compound, space group, system, method, remark, result
CdHgSeTe, Pmc21, "(110) surface, 7.7 Å film", hybrid DFT (HSE06), -, mean distance to the nearest neighbour 2.643 Å; distance between the film's outermost nuclei 5.920 Å; shortest distance between two atoms 2.537 Å
Ti2V2Ir, "I4/mmm, no. 139", "(110) surface, 8.6 Å thin film", DFT (r2SCAN), -, mean distance to the nearest neighbour 2.512 Å; distance between the film's outermost nuclei 6.603 Å; shortest distance between two atoms 2.376 Å
ScNi2Ga, Fm-3m, "(110) surface, 10.5 Å film", DFT (r2SCAN), -, mean distance to the nearest neighbour 2.519 Å; distance between the film's outermost nuclei 8.780 Å; shortest distance between two atoms 2.447 Å
NbCo3, "R-3m, no. 166", "(0001) surface, 14.4 Å thin film", DFT (PBEsol), -, mean distance to the nearest neighbour 2.461 Å; distance between the film's outermost nuclei 12.28 Å; shortest distance between two atoms 2.398 Å
TaCo3, "I4/mmm, no. 139", "(100) surface, 5.4 Å thin film", DFT (r2SCAN), -, mean distance to the nearest neighbour 2.513 Å; distance between the film's outermost nuclei 3.789 Å; shortest distance between two atoms 2.475 Å
PdNiAuIn2, "P3m1, no. 156", "(11-20) surface, 4.3 Å thin film", DFT (r2SCAN), -, mean distance to the nearest neighbour 2.641 Å; distance between the film's outermost nuclei 2.843 Å; shortest distance between two atoms 2.621 Å
IrPdGe2, "Pmn21, no. 31", "(100) surface, 5.4 Å thin film", DFT (r2SCAN), -, mean distance to the nearest neighbour 2.436 Å; distance between the film's outermost nuclei 3.593 Å; shortest distance between two atoms 2.400 Å
BaHfAs2, "R-3m, no. 166", "(11-20) surface, 10.0 Å thin film", DFT (r2SCAN), -, mean distance to the nearest neighbour 2.803 Å; distance between the film's outermost nuclei 8.830 Å; shortest distance between two atoms 2.569 Å
ordered Hf0.75Ti0.25S2, "R-3m, no. 166", "2D slab, 1 ML", HSE06+D3, -, mean distance to the nearest neighbour 2.477 Å; height between the outermost atoms 2.909 Å; lattice constant a 7.136 Å
CdZn3O4, I-42m, "(100) surface, 4.7 Å film", DFT (r2SCAN), -, mean distance to the nearest neighbour 1.890 Å; distance between the film's outermost nuclei 4.230 Å; shortest distance between two atoms 1.819 Å
Rb2KAt3, "P-3m1, no. 164", "(11-20) surface, 10.4 Å thin film", hybrid DFT (HSE06), -, mean distance to the nearest neighbour 3.635 Å; distance between the film's outermost nuclei 8.201 Å; shortest distance between two atoms 3.528 Å
MoSi2-type Au2Al, -, "(101) surface, 12.4 Å thin film", DFT (r2SCAN), -, mean distance to the nearest neighbour 2.643 Å; distance between the film's outermost nuclei 11.35 Å; shortest distance between two atoms 2.524 Å
TiVCrMn, "F-43m, no. 216", "(110) surface, 6.2 Å thin film", DFT (r2SCAN), doubtful, mean distance to the nearest neighbour 2.530 Å; distance between the film's outermost nuclei 4.865 Å; shortest distance between two atoms 2.497 Å
Sc2SbSe, "Pnma, no. 62", "(100) surface, 6.8 Å thin film", DFT (r2SCAN), -, mean distance to the nearest neighbour 2.661 Å; distance between the film's outermost nuclei 5.811 Å; shortest distance between two atoms 2.498 Å
AgZnAsO4, I-4, "(100) surface, 5.0 Å film", DFT (r2SCAN), -, mean distance to the nearest neighbour 1.779 Å; distance between the film's outermost nuclei 3.896 Å; shortest distance between two atoms 1.673 Å
Ta3Al2, "P4/mbm, no. 127", "(101) surface, 10.8 Å thin film", DFT (r2SCAN), -, mean distance to the nearest neighbour 2.610 Å; distance between the film's outermost nuclei 9.839 Å; shortest distance between two atoms 2.474 Å
GaAl4As2Sb3, I-4m2, "(100) surface, 8.4 Å film", hybrid DFT (HSE06), -, mean distance to the nearest neighbour 2.546 Å; distance between the film's outermost nuclei 7.303 Å; shortest distance between two atoms 2.431 Å
Ru3GeSi2, "P4/mmm, no. 123", "(110) surface, 8.3 Å thin film", DFT (r2SCAN), -, mean distance to the nearest neighbour 2.488 Å; distance between the film's outermost nuclei 6.780 Å; shortest distance between two atoms 2.430 Å
In2GaAs2Sb, I-4m2, "(100) surface, 4.3 Å film", DFT (r2SCAN), -, mean distance to the nearest neighbour 2.545 Å; distance between the film's outermost nuclei 3.945 Å; shortest distance between two atoms 2.391 Å
Hf4NO, "P21/c, no. 14", "(110) surface, 9.3 Å thin film", DFT (r2SCAN), -, mean distance to the nearest neighbour 2.154 Å; distance between the film's outermost nuclei 7.983 Å; shortest distance between two atoms 2.054 Å
Pd4Au3Sn2, "C2/m, no. 12", "(010) surface, 6.2 Å thin film", DFT (r2SCAN), -, mean distance to the nearest neighbour 2.735 Å; distance between the film's outermost nuclei 4.280 Å; shortest distance between two atoms 2.676 Å
Ta2Al, -, "film with its surfaces parallel to the (101) planes, ~10 Å thick, outermost Al replaced by Co", DFT (PBEsol), -, mean distance to the nearest neighbour 2.550 Å; height between the outermost atoms 8.186 Å; distance from a replaced site to the nearest atom of the rest of the film 2.463 Å
CoPt2, "I41/amd, no. 141", "(110) surface, 8.0 Å thin film", DFT (PBEsol), -, mean distance to the nearest neighbour 2.543 Å; distance between the film's outermost nuclei 6.538 Å; shortest distance between two atoms 2.470 Å
Fe5Pt5Pd2, -, "(100) film, about 12 Å thick (on the ordered crystal's own axes), with Ni for the outermost Fe", DFT (PBEsol), -, mean distance to the nearest neighbour 2.541 Å; height between the outermost atoms 10.55 Å; distance from a replaced site to the nearest atom of the rest of the film 2.402 Å